DFT results

Li₃ScCl₆ in C2/m, No. 12 was studied in DFT-r2SCAN, where its cell volume per atom equals 21 Å³ per atom. Within DFT-PBE, 4Hb-tantalum diselenide is found to have a D_calc of 7.85 g/cm^3, an energy relative to the most stable decomposition products of 7 meV atom⁻¹, a crystal binding energy relative to isolated atoms of 5.27 eV/atom and a total DOS at the Fermi energy of 0.72 per eV per atom. As measured, TaSe2 (α) has a density of 8.6 g/cm³. K₂VAsO₅ in Pm, No. 6 (start: r²SCAN) was studied in G₀W₀@r2SCAN, where its lowest direct r2SCAN+G0W0 bandgap equals 3.46 eV and its minimum direct gap minus fundamental gap from G0W0 on top of r2SCAN equals 0.00 eV. Within DFT-r2SCAN, KHg₄F₅ in I4/mmm, No. 139 is found to have a D_calc of 8.50 g/cm^3, an energy relative to the most stable decomposition products of 126 meV atom⁻¹ and a crystal binding energy relative to isolated atoms of 2.26 eV/atom.